First-principles data

At the HSE06 level, Na3HoCl6 (P21/c) (remark: 4f levels left out) shows a calculated bandgap energy of 6.8 eV.
According to HSE06, chalcopyrite CuAlTe2 has a calculated bandgap energy of 2.2 eV. Experimentally, it has a band gap of 2.06 eV (approximate).
At the r²SCAN+U+rVV10 level, Rb2MnMoBr6 (P2/c) shows a calculated bandgap energy of 2.3 eV.
At the HSE06 level, tetragonal WO3 (P4/ncc) shows a calculated bandgap energy of 2.4 eV. When WO3 (phase not stated) is measured, the band gap is 2.7 eV (indirect, approximate).
According to PBEsol, La2Cd3Sn3 (R-3m) has a calculated bandgap energy of 0.0 eV.
According to HSE06, LuYSc2O6 (Pmn21) has a calculated bandgap energy of 6.4 eV.
According to HSEsol, LuOBr (P4/nmm) has a calculated bandgap energy of 5.5 eV.
According to r2SCAN, YRhIn5 (P4/mmm) has a calculated bandgap energy of 0.0 eV.
At the r²SCAN+rVV10 level, Mn5Rh7Sb2 (R-3m) shows a calculated bandgap energy of 0.0 eV.
According to PBE, WRe2B (Cmcm) has a calculated bandgap energy of 0.0 eV.
According to HSE06, Na2Ag2SiS4 (Fddd) has a calculated bandgap energy of 2.5 eV.
At the HSE06 level, NaAs2F7 (Imm2) shows a calculated bandgap energy of 6.4 eV.